Mo [Im$\bar{3}$m], suspended 1.04 nm diameter [110]-oriented nanowire, 24 atoms per repeat by PBEsol on rescaled r2SCAN geometries (remark: this method missed its lab check on elements' work functions) → work function 4.19 eV